Simulation summary

When SnSi3Ge3C (Cm) is calculated with DFT-r2SCAN, the mean atomic volume is 19.8 Å³/atom.
We ran DFT-PBEsol on ScInGeSiO7 (P1, triclinic) and found that its low-frequency dielectric constant is 11.2.
We ran revPBE on cubic argentous oxide(111) (Pn-3m, cubic) (8.2 Å thin film) and found that its γ_surf is 0.45 J/m2.
We ran DFT-PBEsol on In4GaBAl2Sb8 (Cm, monoclinic) and found that its ΔE_mix vs. Pm In2GaAlSb4 and Pm In2BAlSb4 is 2.157 meV/atom.
When a neutral N vacancy (next to 4 B) in AlB3N4 (Amm2) (48-atom cell) is calculated with DFT-PBEsol, the net spin magnetization integrated over the cell is 1 μB and the largest single-site spin moment (m_max) is 0.104 μB.
When WGe2 (I4/mmm) is calculated with DFT-r2SCAN, the mean atomic volume is 15.1 Å³/atom.
When a (001) film of HfZrO4 (about 8 Å thick ({101} on the underlying tetragonal axes)) is calculated with DFT-PBEsol, the EA is 3.00 eV.
When NiCuAl (I4mm, tetragonal) is calculated with PET-OMat-S (machine-learned potential), the lowest ω_opt(Γ) (< 0 if imaginary) is 194.4 cm-1.
When a Si-for-In substitution in ScInGa2O6 (R3, rhombohedral) (1/4 substitution) is calculated with MACE-MPA-0 (machine-learned potential), the ΔE_sub is -1.76 eV.
We ran HSE06@PBE on a thin (110)-oriented layer of aluminium nitride (approx. thickness 11 Å, B instead of the outermost Al) and found that its VBM depth below vacuum is 7.35 eV.
When a neutral Te monovacancy (next to 3 Bi) in MnBi2Te4 (R-3m, rhombohedral) (cell size N_atoms = 28) is calculated with PBE+D3(BJ), the average nearest-neighbor outward relaxation at the defect site is -0.198 angstrom and the largest displacement magnitude among host-lattice atoms is 0.216 angstrom.
We ran HSE06@PBE on the (100) surface of BaTeS2 (P-421m) (14.4 Å film) and found that its computed band gap Eg is 2.04 eV.
We ran DFT-PBE on a neutral H interstitial defect in MgZn5Se3Te3 (P3m1, trigonal) (cell size N_atoms = 36) (remark: doubtful) and found that its net spin magnetization integrated over the cell is 0.123 μB and its largest single-site spin moment (m_max) is 0.021 μB.
We ran DFT (LDA) on a neutral Mg antisite on the Cl site (site 1 of 2) in Mg3ICl5 (P31m, trigonal) (cell size N_atoms = 27) and found that its computed largest eigenvalue gap in the neighborhood of the Fermi level is 2.502 eV and its computed gap between the highest occupied and lowest unoccupied levels is 0.000 eV.
We ran DFT-PBE on rock-salt calcium sulphide(001) (Fm-3m, cubic) (11.3 Å thin film) and found that its VBM depth below vacuum is 4.88 eV.
When a Sb-for-Se substitution (site 2 of 2) in Cd2Zn2Se3Te (Pmm2, orthorhombic) (1/12 substitution) is calculated with DFT-PBE, the computed largest eigenvalue gap in the neighborhood of the Fermi level is 0.369 eV and the computed gap between the highest occupied and lowest unoccupied levels is 0.000 eV.
We ran DFT-PBE on Ca2ZrTiO6 (C2/m, monoclinic) (remark: doubtful: the cell and its end members may not have kept one structure) and found that its ΔE_mix vs. Imma CaTiO3 and Imma CaZrO3 is 11.74 meV/atom.
We ran DFT-PBE on fluorite-type lutetium dihydride (Fm-3m, cubic) and found that its E_f is -0.65 eV atom⁻¹. In experiments on it, the formation enthalpy is -49.5 kcal/mol, or -0.716 eV/atom (from dissociation pressures).
When Ga5BP6 (P3m1) is calculated with GLLB-SC, the computed largest eigenvalue gap in the neighborhood of the Fermi level is 0.979 eV and the computed gap between the highest occupied and lowest unoccupied levels is 0.979 eV.
When a sheet of GaSe is calculated with PBEsol+D3(BJ), the EA is 3.53 eV.
When Y4S3O3 (Pnc2) is calculated with DFT (LDA), the electron effective mass m* is 0.91 mₑ.
When VMoS4 (P-1, triclinic) is calculated with rVV10, the mean atomic volume is 18.0 Å³/atom.
We ran DFT-PBE on KFeSe2(001) (C2/c, monoclinic) (5.2 Å thin film) (remark: not the ground state) and found that its VBM depth below vacuum is 4.64 eV.
We ran PET-OMat-S (machine-learned potential) on the (10-10) surface plane of cadmoselite (cadmium(II) selenide) (3.7 Å thin film) and found that its γ_surf is 0.20 J/m2.
We ran DFT-PBE on FeCoNi2(110) (Pmm2, orthorhombic) (8.1 Å thin film) and found that its average nearest-neighbor distance ⟨dNN⟩ is 2.440 angstrom, its vertical distance between the film's topmost and bottommost nuclei is 6.143 angstrom and its closest atom–atom distance is 2.419 angstrom.
We ran DFT-PBEsol on CrFeCoZn (F-43m, cubic) (remark: doubtful) and found that its density of states within about 0.2 eV of the Fermi energy is 1.181 states/eV per atom.
When an Al-for-Si substitution (site 2 of 2) in dipalladium silicide (P31m, trigonal) (1/9 substitution) is calculated with PBE+rVV10L, the density of states within about 0.4 eV of the Fermi energy is 0.267 states/eV per atom.
When the (10-10) surface of Mg2CdO3 (P-3m1) (10.6 Å film) is calculated with PET-OMat-S (machine-learned potential), the γ_surf is 2.15 J/m2.
When a thin (11-20)-oriented layer of barium silicide (~10 Å thick) is calculated with DFT (LDA), the density of states within about 0.2 eV of the Fermi energy is 0.319 states/eV per atom.
We ran DFT-PBEsol on Ti2SiGe (P2_1/m, monoclinic) and found that its closest atom–atom distance is 2.391 angstrom.
We ran DFT-PBE on an Al-for-Sn substitution in PtAuSn2 (P-3m1, trigonal) (1/18 substitution) and found that its density of states within about 0.4 eV of the Fermi energy is 0.417 states/eV per atom.
We ran HSE06@PBE on monoclinic hafnium dioxide(010) (5.2 Å thin film) and found that its EA is 1.69 eV. In the lab, HfO2 (phase not stated) shows an electron affinity of 2.7 eV.